DFT results

Crystal; Symmetry; Case; Functional; Remark; ΔE_f [eV/atom]
Mg2Cd5HgTe8; Cm; -; PBEsol; -; -0.46
CsHgBrICl; P2_1/m; -; SevenNet-0 (machine-learned potential); doubtful: it relaxed to a cell whose proportions differ from the given one's by over 8%; -1.14
Y4ZnAl3; P4/mmm; -; PBEsol; -; -0.42
TiSnSSe3; Cm; nanosheet, 1L; optB88-vdW; doubtful: it includes the strain energy of another functional's geometry; -0.70